Computed values

r2SCAN+U gives InSnMoO₆ [P4₂nm, tetragonal] a nearest-neighbour Mo–O distance of 1.93 Å, a nearest-neighbour Sn–O distance of 2.03 Å and a nearest-neighbour In–O distance of 2.11 Å.
r2SCAN+rVV10 predicts that BiAsSe₃ [P2₁/m, monoclinic] has a nearest-neighbour As–Se distance of 2.45 Å and a nearest-neighbour Bi–Se distance of 2.75 Å.
r²SCAN gives AgCd2GaO4 [I-42m] a nearest-neighbour Ga–O distance of 1.85 Å, a nearest-neighbour Cd–O distance of 2.19 Å and a nearest-neighbour Ag–O distance of 2.38 Å.
r²SCAN predicts that Sc₆Te₂S [C2/m, monoclinic] has a nearest-neighbour Sc–S distance of 2.52 Å and a nearest-neighbour Sc–Te distance of 2.95 Å.
r2SCAN+U predicts that CaCo2F6 [P-31m] has a nearest-neighbour Co–F distance of 2.04 Å and a nearest-neighbour Ca–F distance of 2.27 Å.
r²SCAN predicts that Sc₄Ge₂O [I4/mmm, tetragonal] has a nearest-neighbour Sc–O distance of 2.08 Å and a nearest-neighbour Sc–Ge distance of 2.78 Å.
r2SCAN+rVV10 gives Rb₂AgTaS₄ [Fddd, orthorhombic] a nearest-neighbour Ta–S distance of 2.29 Å, a nearest-neighbour Ag–S distance of 2.54 Å and a nearest-neighbour Rb–S distance of 3.42 Å.
r²SCAN gives Mg₆ZrO₈ [Fm-3m, cubic] a nearest-neighbour Zr–O distance of 2.06 Å and a nearest-neighbour Mg–O distance of 2.14 Å.
r²SCAN gives Bi12NbO20 [I23] a nearest-neighbour Nb–O distance of 1.86 Å and a nearest-neighbour Bi–O distance of 2.11 Å.
r²SCAN predicts that BaGeV2O8 [C2/m] has a nearest-neighbour V–O distance of 1.66 Å, a nearest-neighbour Ge–O distance of 1.86 Å and a nearest-neighbour Ba–O distance of 2.75 Å.
r2SCAN+U predicts that AgNiAuO₄ [Imma, orthorhombic] has a nearest-neighbour Au–O distance of 2.02 Å, a nearest-neighbour Ni–O distance of 2.02 Å and a nearest-neighbour Ag–O distance of 2.19 Å.
r2SCAN+rVV10 gives Mg5Te4S [I-4m2] a nearest-neighbour Mg–S distance of 2.51 Å and a nearest-neighbour Mg–Te distance of 2.77 Å.
r2SCAN+rVV10 predicts that CdSe (cadmium selenide) [R3m, rhombohedral] has a nearest-neighbour Cd–Se distance of 2.64 Å.
r²SCAN gives GdZrF₇ [P2₁, monoclinic] a nearest-neighbour Zr–F distance of 2.01 Å and a nearest-neighbour Gd–F distance of 2.21 Å.
r²SCAN predicts that Bi₃O₄Cl [C2/c, monoclinic] has a nearest-neighbour Bi–O distance of 2.10 Å and a nearest-neighbour Bi–Cl distance of 3.25 Å.
r²SCAN gives BaZnOS (barium zinc oxysulfide) [Cmcm, orthorhombic] a nearest-neighbour Zn–O distance of 1.98 Å, a nearest-neighbour Zn–S distance of 2.32 Å and a nearest-neighbour Ba–O distance of 2.86 Å.
r²SCAN gives enstatite (magnesium metasilicate) a nearest-neighbour Si–O distance of 1.59 Å and a nearest-neighbour Mg–O distance of 1.99 Å.
r²SCAN gives Ca₃NbO₆ [R-3, rhombohedral] a nearest-neighbour Nb–O distance of 1.99 Å and a nearest-neighbour Ca–O distance of 2.30 Å.
r²SCAN predicts that SrGd₂O₄ [Fd-3m, cubic] has a nearest-neighbour Gd–O distance of 2.33 Å and a nearest-neighbour Sr–O distance of 2.42 Å.
r²SCAN predicts that Ti₃AlC [Pm-3m, cubic] has a nearest-neighbour Ti–C distance of 2.08 Å and a nearest-neighbour Ti–Al distance of 2.95 Å.
r²SCAN predicts that AgZn₂GaO₄ [I-42m, tetragonal] has a nearest-neighbour Ga–O distance of 1.85 Å, a nearest-neighbour Zn–O distance of 1.99 Å and a nearest-neighbour Ag–O distance of 2.31 Å.
r²SCAN predicts that KNaEuTaO₅ [P4/nmm, tetragonal] has a nearest-neighbour Ta–O distance of 1.84 Å, a nearest-neighbour Na–O distance of 2.28 Å, a nearest-neighbour Eu–O distance of 2.45 Å and a nearest-neighbour K–O distance of 2.86 Å.
r²SCAN gives Y₃CuSnS₇ [P6₃, hexagonal] a nearest-neighbour Cu–S distance of 2.21 Å, a nearest-neighbour Sn–S distance of 2.38 Å and a nearest-neighbour Y–S distance of 2.72 Å.
r2SCAN+rVV10 gives SbS2 [C2/m] a NN S–S separation of 2.07 Å and a nearest-neighbour Sb–S distance of 2.46 Å.